Calculated properties

## Co2RhNiP2 in P-62m, +2% uniaxial strain along [0001]
DFT (r2SCAN) results
remark: doubtful
density of electronic states g(E) within roughly 0.4 eV on either side of the Fermi level: 0.599 states/eV per atom
spin polarization near the Fermi level: -57.07 %

## orthorhombic CdHgZnSe$_3$ (cadmium mercury zinc selenide) in Imm2, #44
DFT (LDA) results
lowest Γ-point phonon frequency excluding acoustic modes (imaginary reported as negative): 27.86 cm-1